DFT results

1. B1 zirconium(III) nitride, H_i^{0}, supercell of 32 atoms: DFT (PBEsol) density of states within about 0.4 eV of the Fermi level 0.301 states/eV per atom
2. K2Ag8Te3Se3 in Pmm2, La substituting for K (19-fold site), 1 in 4: DFT (PBEsol) lattice constant a 4.193 Å, lattice constant b 10.70 Å, lattice constant c 8.496 Å, mean distance from the doped site to its 19 nearest neighbours 3.825 Å, change in volume per atom -2.601 %